Computed values

When Ag3Te6BrCl2 (P1) (at p = 1.5 GPa) is calculated with SG4 (remark: doubtful: the average over energy may be far from the value at the Fermi level itself, and can even change the other way), the average DOS within approximately ±0.4 eV of the Fermi level is 0.253 states/eV per atom.
We ran MVS on Cr3Pt13 (Amm2) (remark: not the ground state) and found that its average DOS within approximately ±0.4 eV of the Fermi level is 1.026 states/eV per atom, its spin polarization ratio near the Fermi energy is 46.87 % and its maximum local spin moment is 3.274 μB.